According to PBEsol, CsCl-type MgY has a phonon-limited resistivity at 300 K of 47.3 μΩ cm.

At the PBEsol level, hexagonal nickel monoantimonide ([0001] axis strained by +3%, remaining dimensions unchanged) shows a lowest optical phonon at the zone centre (negative if imaginary) of 130.1 cm⁻¹, a resistivity from phonons at 300 K (in the basal plane) of 8.611 μΩ cm, a resistivity from phonons at 300 K (along c) of 10.81 μΩ cm, an electron-phonon coupling constant λ of 0.286 and an electrons' mean free path at 300 K of 11.16 nm.